Calculated properties

Ti-Nb-Cr compound TiNbCr₄ (F4̄3m)
functional: TPSS
density of electronic states g(E) within roughly 0.2 eV on either side of the Fermi level: 0.669 states/eV per atom

AlGeTe₂ (R3̄m), using the InGeTe₂ cell parameters
functional: WC+SOC
density of electronic states g(E) within roughly 0.2 eV on either side of the Fermi level: 0.424 states/eV per atom
avg. Fermi velocity v_F: 7.009 10⁵ m/s

SrMgZnGa2 (I-4m2)
functional: DFT (PBEsol)
density of electronic states g(E) within roughly 0.2 eV on either side of the Fermi level: 0.420 states/eV per atom
G_H: 33.35 GPa
Hill-averaged Young's modulus: 82.04 GPa
elastic constant C11: 91.11 GPa
elastic constant C12: 23.26 GPa
elastic constant C13: 34.83 GPa

Y-Au-In compound YAuIn₅ (P4/mmm)
functional: DFT (PBEsol)
density of electronic states g(E) within roughly 0.2 eV on either side of the Fermi level: 0.420 states/eV per atom
G_H: 16.51 GPa
Hill-averaged Young's modulus: 45.76 GPa
elastic constant C11: 99.54 GPa
elastic constant C12: 37.64 GPa
elastic constant C13: 61.02 GPa